Compound  Symmetry  System  Theory  Result
Heusler Co2MnGa(110)  -  8.0 Å film  GGA-PBEsol  electronic DOS in a window of about ±0.2 eV centered on the Fermi energy 0.997 states/eV per atom; spin polarization around the Fermi energy 10.58 %; maximum atom-resolved spin moment 3.017 μ_B
FeB(001)  Cmcm, orthorhombic  4.4 Å film  GGA-PBE  electronic DOS in a window of about ±0.2 eV centered on the Fermi energy 0.841 states/eV per atom; spin polarization around the Fermi energy -51.04 %; maximum atom-resolved spin moment 1.620 μ_B
AlCu(11-20)  P-6m2, hexagonal  6.9 Å film  vdW-DF-cx  electronic DOS in a window of about ±0.2 eV centered on the Fermi energy 0.348 states/eV per atom
PtPdNi2Si2  P3m1  -  DFT-LDA  electronic DOS in a window of about ±0.2 eV centered on the Fermi energy 0.400 states/eV per atom; Voigt–Reuss–Hill shear modulus 51.45 GPa; E_Hill 140.4 GPa; stiffness matrix element C11 315.5 GPa; stiffness matrix element C12 190.1 GPa; stiffness matrix element C13 149.5 GPa